First-principles data

Formula, Space group, System, Method, Remark, Result
PdNb2O6, C2/m, -, PBEsol+DMFT, -, max. long-lived d moment (PM state) 1.653 μB; largest equal-time local magnetic moment of any d shell 1.754 μB
Sc2MgGeO6, P-6m2, -, rigid-ion Morse (force field), -, stiffness matrix element C11 169.6 GPa; stiffness matrix element C12 269.3 GPa; stiffness matrix element C13 99.95 GPa; stiffness matrix element C33 187.3 GPa; stiffness matrix element C44 68.47 GPa
FeCoSi, P3m1, +1% biaxial strain in the (11-20) plane, MGGAC, -, density of states N(E) averaged over approximately E_F ± 0.2 eV 0.272 states/eV per atom; DOS spin polarization near E_F 65.34 %; maximum local spin moment 2.930 μB
C16H15, P-1, at 1 GPa, rVV10, doubtful: the cell isn't fully relaxed, volume 8.1 Å³/atom
In9SnBi2, P4/mmm, -0.5% biaxial strain in the (001) plane, r2SCAN-L, -, density of states N(E) averaged over approximately E_F ± 0.4 eV 0.503 states/eV per atom
NbTi3CN3, Amm2, -, r²SCAN, -, volume 10.0 Å³/atom
AgLiSr2P2, Pmm2, -, HSE06, doubtful, average electron effective mass 0.66 m₀
PbGeBr4, P2/m, -, r2SCAN+rVV10, -, heat of formation -0.98 eV per atom
In2AlMnBa, P4/mmm, -, HSE06, -, density of states N(E) averaged over approximately E_F ± 0.2 eV 0.268 states/eV per atom
Lu4SbSe3, I4/mmm, -, HSE06, -, lowest optical-branch frequency at the BZ center (negative for an imaginary mode) 42.58 cm-1
WLa4Se2S, Fmmm, -, vdW-DF2, -, density of states N(E) averaged over approximately E_F ± 0.4 eV 0.832 states/eV per atom
Fe5Si7, I4mm, -2% biaxial strain in the (001) plane, SevenNet-l3i5 (machine-learned potential), -, volume 12.4 Å³/atom